Calculated properties

Ta6Rh5Pd (Immm)
functional: r²SCAN
N(EF): 0.69 per eV per atom

Sc7GaS5 (Cmcm)
functional: r²SCAN
N(EF): 0.60 per eV per atom

zinc telluride (Cmcm)
functional: r2SCAN+rVV10
N(EF): 0.26 per eV per atom

Y5Te (Cm)
functional: r²SCAN
N(EF): 0.66 per eV per atom

Ni9S8 (Fm-3m)
functional: r²SCAN
N(EF): 0.74 per eV per atom

Ba5Ga5Pb (P-6m2)
functional: r²SCAN
N(EF): 0.35 per eV per atom

Y7Pd2Te2 (Imm2)
functional: r²SCAN
N(EF): 0.73 per eV per atom

BaPd4Bi12 (Im-3)
functional: r2SCAN+rVV10
N(EF): 0.57 per eV per atom

Cr5RuRh6 (Immm)
functional: r²SCAN
N(EF): 0.91 per eV per atom

TiCoRh4Zn2 (P4/mmm)
functional: r²SCAN
N(EF): 0.63 per eV per atom

Hf4AuSi4 (C2/m)
functional: r²SCAN
N(EF): 0.36 per eV per atom

Ca2Rh2Ge (Fdd2)
functional: r²SCAN
N(EF): 0.40 per eV per atom